Zr2NbS6 (No. 12)
functional: r²SCAN+rVV10
net magnetic moment: 0.00 μB/atom

Bi5FeTi3O15 (P21)
functional: r²SCAN+U
net magnetic moment: 0.00 μB/atom